First-principles data

FeGaHfIr (space group F-43m, cubic); PET-OMat-S (machine-learned potential) (remark: without LO-TO splitting); highest optical phonon frequency at Γ 208 cm^-1
AgCo3Ir2 (space group P3m1, trigonal); SevenNet-0 (machine-learned potential) (remark: without LO-TO splitting); highest optical phonon frequency at Γ 294 cm^-1
Al2Fe3Ga (space group P4/mmm, tetragonal); PBEsol (remark: without LO-TO splitting); highest optical phonon frequency at Γ 345 cm^-1
InSbSnS (space group R3m); PBEsol (remark: without LO-TO splitting); highest optical phonon frequency at Γ 244 cm^-1